Computed values

According to PBE, an isolated sheet of Ga3Se2S has a lattice constant a of 3.761 Å, a lattice constant b of 19.52 Å, a mean distance to the nearest neighbour of 2.434 Å, a height between the outermost atoms of 4.934 Å and a mean distance from Ga to its 4 nearest neighbours of 2.463 Å.